Computed values

Q: What does r2SCAN meta-GGA give for a Zn atom (bonded to 4 O; 3.53 Å from the defect) at interstitial H (charge +1; as a hydroxyl; nearest metals Zn at 2.5 Å, Zn at 2.5 Å, In at 2.6 Å, Zn at 2.7 Å and In at 2.7 Å) in a-In–Ga–Zn–O with cation ratio In:Ga:Zn = 1:1:4 (remark: not checked against measurements; a learned potential made the glass; includes a lasting rearrangement of the glass; without the cell's charged background, about 0.2 eV higher per unit of positive charge; with the core hole its sign may differ)?
A: The Zn 1s XPS binding energy shift (initial-state approximation) referenced to the mean of all Zn sites in the defect-free film is 0.12 eV and the Zn 1s BE shift (initial state only, same atom, defective minus pristine) is 0.01 eV.

Q: What does LAK on r²SCAN geometries give for an O atom (bonded to 2 In and 1 Ga; 3.33 Å from the defect) at interstitial H (charge -1; as a hydroxyl; nearest metals Ga at 2.4 Å, In at 2.7 Å, In at 2.8 Å, In at 2.8 Å and In at 3.2 Å) in amorphous In-Ga oxide (In:Ga = 2:1) (remark: such values missed their lab check; a learned potential made the glass; it may ionize in a larger cell; metals trap two of the electrons, and in HSE06 such forms are almost never as stable as charge +1)?
A: The nuclear quadrupole coupling constant C_Q of ¹⁷O is 5.24 MHz.

Task: estimate the PBE0-D3(BJ)//ωB97X-D3(BJ) result for gaseous TaCl (name: tantalum monochloride) (remark: not checked against measurements; not a one-electron transition, so may not be a spectrum's first strong band).
Answer: vertical electron detachment energy of the anion 1.46 eV

Task: estimate the transition-state theory on HSE06-D3(BJ)//r²SCAN+rVV10 result for the reaction SiH4(g) → SiH3* + H* (dissociative adsorption) at the two atoms of one dimer (bare Si and bare Si) on clean Si(001)-(2×1) under +1.5% biaxial strain (in-plane supercell area 2.44 nm²) (remark: r2SCAN+rVV10 missed its lab check on barriers).
Answer: log10 k (s⁻¹) for barrier crossing from the adsorbed state, 800 °C 11.0 and log10 k (s⁻¹) for barrier crossing from the adsorbed state, 1000 °C 11.2

Task: estimate the r2SCAN meta-GGA result for O vacancy with added S near the amorphous SiO2/amorphous InGaZnO4 interface (model 2) (0.5 Å from interface 1 on the amorphous InGaZnO4 side) (remark: one site in one model; includes a wider rearrangement of the stack; a lower structure may be missing; not checked against measurements).
Answer: binding energy Eb referenced to an isolated S atom, positive for a bound state, with the defect charge unchanged at +2 2.62 eV, Eb(S) at EF = EV of a-InGaZnO4 (vs. free S atom, Eb > 0 means bound) 2.62 eV, sulfur binding energy (positive when bound, relative to the free atom) for a midgap Fermi level in amorphous InGaZnO4 3.17 eV and Eb(S) at EF = EC of a-InGaZnO4 (vs. free S atom, Eb > 0 means bound) 4.68 eV

Task: estimate the rev-vdW-DF2//r²SCAN+rVV10 result for the reaction GaCl3* + TMEDA(g) → GaCl3(TMEDA)* (TMEDA = tetramethylethylenediamine) at a top Ga atom (originally bonded to 3 O) on adsorbate-free β-Ga2O3(010) (1.37 nm² slab cell) (remark: not checked against measurements; a state may be metastable; the surface is metastable, as it has a lower form).
Answer: ligand uptake energy (negative = exothermic) -0.83 eV

Task: estimate the r²SCAN+rVV10//rev-vdW-DF2 result for the reaction Ru(C2H5)Cp(CO)2* → Ru(C2H5)Cp(CO)* + CO* on Ru(0001) precovered with 10.1 H per nm² (slab cell with a surface area of 1.59 nm²) (remark: the same calculation in rev-vdW-DF2 missed its lab check on clean surfaces' barriers; the search may have missed a lower arrangement of the layer).
Answer: barrier height from the adsorbed reactant to the transition state 0.15 eV, energy of the activated complex relative to the reactant in the gas phase -2.76 eV and change in transition-state energy from the clean surface, with both energies relative to the gas 0.40 eV

Q: What does optB88-vdW//rev-vdW-DF2 give for the elementary step CH2CH* + * → C2H2* + H* on CoSi2(111) with Si termination (remark: the same calculation in rev-vdW-DF2 missed its lab check)?
A: The barrier height from the adsorbed reactant to the transition state is 1.10 eV.

Task: estimate the PBEsol on HSE06 geometries result for a defect pair of a native O interstitial and the H interstitial in monoclinic zirconium dioxide (charge 0, spin 1/2, about C1 symmetry, nucleus: O with 1 H at 0.97 Å and 3 Zr at 2.28 to 2.40 Å, part of the defect, 2.04 Å from the atom with the most spin) (remark: this charge is never the stable one).
Answer: isotropic hyperfine interaction with the oxygen-17 nucleus -59.0 MHz, ¹⁷O axial hyperfine parameter b with A∥ = a + 2b -44.3 MHz, ¹⁷O quadrupole coupling constant 4.36 MHz and local spin population from Voronoi analysis 0.258 electrons

Q: What does DFT (PBEsol) give for a single Rh adatom on 2 ML pseudomorphic Co/Rh(111) (remark: the same calculation in r2SCAN+rVV10 missed its lab check on metal adatoms; it's partly embedded in the top layer; the added element's arrangement is assumed)?
A: The atomic adsorption energy with respect to the isolated atom (negative means binding) is -5.922 eV.

Task: estimate the ωB97X-D3(BJ) result for the product complex of the vapor-phase ligand redistribution AlH(CH3)2 + SiH2I2 → Al(CH3)2I + SiH3I (spin multiplicity 1).
Answer: entropy with respect to the infinitely separated reactants (298 K, 1 bar) -158.8 J/(mol K), additional inter-reactant Al–I bond distance 2.84 Å, Al–I Mayer BO (additional inter-reactant bond) 0.36 and sum of Hirshfeld charges on the atoms of the first reactant -0.06 e

Q: What does r²SCAN + Boltzmann transport give for B2 LuPd (remark: this method missed its lab check)?
A: The electron-phonon resistivity ρe-ph at T = 295 K is 7.76 μΩ cm, the electron-phonon resistivity ρe-ph at T = 373 K is 9.86 μΩ cm and the electron-phonon resistivity ρe-ph at T = 673 K is 17.9 μΩ cm.